Calculated properties

formula & symmetry & system & functional & remark & result \\
\hline
a-InZnO (In:Zn = 2:1) & - & In atom (bonded to 5 O at 2.11 to 2.30 Å), non-defective cell, melt-quench realization 3 & LAK on r2SCAN geometries & such values missed their lab check, which had only other elements; a learned potential made the glass & ¹¹⁵In quadrupolar coupling constant C_Q -66 MHz \\
bare Ge(100), with buckled dimers (p(2×2)) & - & C atom (in CH3O; bonded to 3 H and O) of the adsorbed product of the step MeOH → OMe* + H* (MeOH dissociates at a bond to H), coverage 0.78 per nm² & HSE06 ΔSCF on r2SCAN+rVV10 geometries & the product may have lower forms & binding energy Eb of the carbon 1s level with respect to the vacuum level of the surface without adsorbates (calibrated to one measured line) 290.60 eV \\
monoclinic ZrO2 & P2_1/c & Ti–F defect pair (TiZr–FO), charge 0, spin 1/2, on the O site with 3 Zr at a mean 2.09 Å, about C1 symmetry, nucleus: O with 1 Ti at 2.08 Å and 3 Zr at 2.14 to 2.24 Å, 2.08 Å from the atom with the most spin & hybrid DFT (HSE06) & - & smallest-magnitude principal value of the ¹⁷O hyperfine tensor 4.36 MHz; ¹⁷O A-tensor eigenvalue of intermediate magnitude -4.44 MHz; ¹⁷O principal hyperfine coupling constant (largest in magnitude) 5.63 MHz; core-polarization contribution to the ¹⁷O isotropic hyperfine coupling constant 0.84 MHz \\
outward diffusive transport of nitrogen at the aluminum termination of θ-CuAl2(001) & - & weakest-bound of 7 N adatoms per supercell (9.6 atoms/nm²), from its preferred site 2.15 to 5 Å below the surface to its preferred subsurface site in the top 2.15 Å, others still adsorbed & BEEF-vdW + harmonic transition-state theory on rescaled rev-vdW-DF2 geometries and vibrations & not checked against measurements; the layer reconstructs the surface, and other reconstructions may be lower; a whole plane shifted sideways, so it may depend on the slab's size; metastable, as a structure with another adatom moved lies lower; a lower minimum on the inner side makes the barrier from there higher; the saddle leads to a state with another adatom moved & decimal logarithm of the rate constant k in reciprocal seconds at 200 °C 2.0; decimal logarithm of the rate constant k in reciprocal seconds at 300 °C 4.0; decimal logarithm of the rate constant k in reciprocal seconds at 400 °C 5.3 \\